DFT results

[r²SCAN] Zr4InAlN2 [P-6m2]: ⟨V_Bader⟩(Zr) = 14.8 Å3, ⟨V_Bader⟩(In) = 27.1 Å3, ⟨V_Bader⟩(Al) = 24.2 Å3, ⟨V_Bader⟩(N) = 12.5 Å3
[r²SCAN+rVV10] Al1 La3 Se7 V1 [P63, no. 173]: ⟨V_Bader⟩(La) = 21.6 Å3, ⟨V_Bader⟩(Al) = 5.8 Å3, ⟨V_Bader⟩(V) = 11.8 Å3, ⟨V_Bader⟩(Se) = 31.9 Å3